First-principles data

Compound; Space group; System; Method; Remark; Result
Ca₂MnWN₄; #31; neutral point defect Va_N (site 2 of 3), 32-atom cell; PBEsol; -; "cell spin magnetic moment 0.926 μB; max. atomic spin moment m_s 3.548 μB"
stannite Cu2CdSnSe4; I-42m; Ir substituting for Cu, 1 in 8; TASK; doubtful: the moment doesn't fit the electron count, so bands are partly filled on this k-mesh; "cell spin magnetic moment 1.259 μB; max. atomic spin moment m_s 0.692 μB"
ordered Sn₀.₃₇₅Ge₀.₃₇₅Si₀.₂₅; #25; point defect Mn_Si (next to 2 Ge and 2 Sn), 1 in 8; LDA; doubtful: the moment doesn't fit the electron count, so bands are partly filled on this k-mesh; "cell spin magnetic moment 3.602 μB; max. atomic spin moment m_s 4.092 μB"
In3Ga4P5As2; Cm; neutral F interstitial, 42-atom cell; LDA; doubtful; "cell spin magnetic moment 0.001 μB; max. atomic spin moment m_s 0.000 μB"
scheelite-type barium tungsten oxide; #88; point defect Gd_W, 1 in 4; PBEsol; -; "cell spin magnetic moment 4 μB; max. atomic spin moment m_s 6.589 μB"
RbLi2InCl6; R-3; neutral Cl vacancy, 30-atom cell; r²SCAN; -; "cell spin magnetic moment 1 μB; max. atomic spin moment m_s 0.296 μB"
GaAlBN3; Cc; neutral Al vacancy, 36-atom cell; r²SCAN; -; "cell spin magnetic moment 3 μB; max. atomic spin moment m_s 0.543 μB"
YMnC2; P63/mmc; P substituting for C, 1 in 16; PBEsol; doubtful; cell spin magnetic moment 12.9 μB
scheelite-type scandium orthovanadate; -; point defect Re_V, 1 in 8; LAK; -; "cell spin magnetic moment 2 μB; max. atomic spin moment m_s 1.555 μB"
LiAgSO4; I-4; Mn substituting for Ag, 1 in 5; r²SCAN; doubtful: the moment doesn't fit the electron count, so bands are partly filled on this k-mesh; "cell spin magnetic moment 4.964 μB; max. atomic spin moment m_s 4.494 μB"
Y₂Fe₃Al; #166; neutral point defect Va_Y, 24-atom cell; r²SCAN; doubtful; cell spin magnetic moment 24.03 μB
Fr₂TaOCl₅; #107; point defect Te_Cl (site 2 of 2), 1 in 20; BEEF-vdW; -; "cell spin magnetic moment 1.002 μB; max. atomic spin moment m_s 0.445 μB"
Hf₄ZrS₅Se₅; #156; point defect P_Se (site 4 of 5), 1 in 15; r2SCAN+rVV10; doubtful; "cell spin magnetic moment 0.140 μB; max. atomic spin moment m_s 0.033 μB"
molybdic oxide-II; -; point defect Y_Mo, 1 in 8; r2SCAN+rVV10; -; "cell spin magnetic moment 3 μB; max. atomic spin moment m_s 1.554 μB"
B20 iron monosilicide; -; point defect Sn_Fe, 12.5% Sn; AK13; -; "cell spin magnetic moment 2.05 μB; max. atomic spin moment m_s 0.483 μB"
ScAlN2; Pmc21; neutral Al interstitial, 32-atom cell; PBEsol; doubtful; "cell spin magnetic moment 0.409 μB; max. atomic spin moment m_s 0.025 μB"